First-principles data

Cs3FeI3Br2F (Pc) | r2SCAN+U | heat of formation: -1.6 eV per atom
YCuO3 (P63cm) | DFT (r2SCAN) | heat of formation: -2.2 eV per atom
Ru2AuAgSe5 (P2_1/c, #14) | r2SCAN+rVV10 | heat of formation: -0.3 eV per atom
Si2Bi2Se (P21/m) | r2SCAN+rVV10 | heat of formation: 0.0 eV per atom
PdCoGe (Pnma, #62) | DFT (r2SCAN) | heat of formation: -0.2 eV per atom
CrMoP2 (P-6m2, #187), spin polarization neglected | DFT (r2SCAN) | heat of formation: -0.5 eV per atom
Bi6O8S5 (P-1, #2), spin polarization neglected | r2SCAN+rVV10 | heat of formation: -1.1 eV per atom
In4KAs3 (P-3m1, #164) | r2SCAN+rVV10 | heat of formation: -0.3 eV per atom